When an extra Rh atom in amorphous silicon oxycarbide with 9% C and no H (charge +1, Fermi level at mid-gap, mean over cells' lowest sites) is calculated with r²SCAN (remark: not checked against measurements; the glass is a bond-switching model), the heat of solution relative to bulk Rh is 3.23 eV and the E_sol (ref. free Rh atom) is -2.18 eV.
We ran r²SCAN+rVV10 on a free-standing (01-11) film of 6 cation layers cut from hexagonal (P-3m1) La2O3 (2×1 slab with H2O adsorbed on both sides, 8 per 55 Å² on each, indexed to a 3.9 × 3.9 × 6.1 Å cell) (remark: not checked against measurements; some molecules are loosely bound and turn easily; sensitive to the arrangement of H; the k-mesh can miss a band edge) and found that its mean ionization potential (IP) of the top and bottom surfaces is 5.19 eV, its χ (mean of both faces) is 0.96 eV and its computed band gap (counting any surface states) is 4.2 eV.
We ran HSE on As_O in monoclinic HfO2 (P21/c, #14) (threefold-coordinated O site, charge state +1, As relaxed off-site into an interstitial–vacancy-like configuration) and found that its 2nd shortest As–Hf distance, counting neighbors of As and of its unrelaxed position is 2.55 Å, its k_stretch(As–Hf) for the 2nd nearest Hf neighbouring As or its starting site is 9.6 eV/Å², its interatomic distance from As to its 3rd nearest Hf among the neighbours of As and of its original site is 2.58 Å, its longitudinal spring constant between arsenic and its 3rd nearest hafnium atom among the neighbors of its relaxed and initial positions is 7.8 eV/Å², its interatomic distance from As to its 3rd nearest O among the neighbours of As and of its original site is 3.07 Å and its longitudinal spring constant between arsenic and its 3rd nearest oxygen atom among the neighbors of its relaxed and initial positions is 1.7 eV/Å².
When In on Ti's site in Ti2AlC (P63/mmc) is calculated with r²SCAN, the Bader charge on In is 0.21 e, the local magnetic moment on In is 0 μ_B, the relaxation volume is 5.3 Å³, the minimum In-C distance is 2.42 Å, the minimum In-Al distance is 2.85 Å and the minimum In-Ti distance is 3.08 Å.
When Al3Hf (I4/mmm) (0.2 at.% excess Al, D022 structure) is calculated with r²SCAN + transition-state theory with r²SCAN vibrations (remark: this method missed its lab check on diffusion in compounds; a lower path may exist), the activation energy for net-transport (non-tracer) diffusion of Hf along the c axis at 300 °C is 4.92 eV, the lg D of Hf parallel to c at 100 °C, mass-transport diffusivity rather than tracer diffusivity, D in cm² s⁻¹ is -68.1, the lg D of Hf parallel to c at 300 °C, mass-transport diffusivity rather than tracer diffusivity, D in cm² s⁻¹ is -45.0, the lg D of Hf parallel to c at 400 °C, mass-transport diffusivity rather than tracer diffusivity, D in cm² s⁻¹ is -38.5, the D_0 of Hf for net transport (not tracer), ∥ c is 0.02 cm²/s and the ΔV* for Hf diffusion ∥ c (net transport, not tracer) is 1.17 atomic volumes.
We ran PW6B95-D3(BJ)//ωB97X-D3(BJ) on the reactant complex (RC) for In(CH3)3 + CH3CH(CH3)OH → In(CH3CH(CH3)O)(CH3)2 + CH4 (protolysis, gas phase) (multiplicity = 1) (remark: not checked against measurements) and found that its enthalpy change from the free reactants at 298 K is -46.6 kJ mol⁻¹.
When perovskite BaTiO3 with 1 In for Ti and 1 F for O in 8 formula units (lowest arrangement found, stress-free, space group P1, pseudocubic axes a ≤ b ≤ c) is calculated with LDA (remark: not checked against measurements; the cell is polar, so this may be a frozen ferroelectric's response; includes local shifts around the defects), the polarization P from ionic displacements and formal charges is 15.5 μC/cm².
When an O atom (neighbours In at 2.11 Å (which has 6 O), In at 2.14 Å (5 O), In at 2.15 Å (6 O), In at 2.25 Å (6 O)) in amorphous In2O3 (defect-free, quenched sample 6, 1 eV broadening, energy scale calibrated to ZnO's measured peak) is calculated with r²SCAN with half a core hole (remark: not checked against measurements; a learned potential made the glass), the absolute height of the 1st of 2 peaks in the oxygen K-edge absorption spectrum is 1.38 Mb and the peak absorption cross section at the oxygen K edge (2nd peak out of 2) is 0.85 Mb.